First-principles data

Calculations on Cd2 Se3 Te1 Zn2 [C2, No. 5] ((001)-plane biaxial strain: -1%) with B1WC yield a calculated smallest direct gap of 1.616 eV.
Calculations on carbonyl sulfide (COS) [R3m, No. 160] with QSGW yield a calculated smallest direct gap of 9.665 eV.
Calculations on lithium thioantimonite (Li₃SbS₃) [R3̄, No. 148] ((0001)-plane biaxial strain: +1%) with r2SCAN yield a calculated smallest direct gap of 2.622 eV.
Calculations on Be1 Mg3 S2 Se2 [R3m, No. 160] ((101̄0) biaxial strain, ε∥ = -2.25%, ε⊥ = 0) with HSE06 yield a calculated smallest direct gap of 3.693 eV, a hole mass (harmonic mean over directions) of 0.596 m_e, an energy relative to the unstrained cell of 10.44 meV/atom and a mean in-plane stress, positive in tension of -3.457 GPa.
Calculations on Al2 O6 Sr1 Zr1 [R32, No. 155] with mBJ yield a calculated smallest direct gap of 4.151 eV.
Calculations on Rb2SBr4 [I4/mmm] with HSEsol yield a calculated smallest direct gap of 3.127 eV and a hole mass (harmonic mean over directions) of 5.943 m_e.
Calculations on Cs2 S2 Se1 [Cmc2₁, No. 36] (-3% strain applied along the [001] axis) with SOGGA11 (remark: doubtful: it relaxed to a cell whose proportions differ from the given one's by over 8%) yield a calculated smallest direct gap of 1.428 eV.
With rVV10, we obtain for C₄H₅N₃O₅ [P1̄, No. 2] ((001)-plane biaxial strain: -1.5%) a calculated smallest direct gap of 2.440 eV.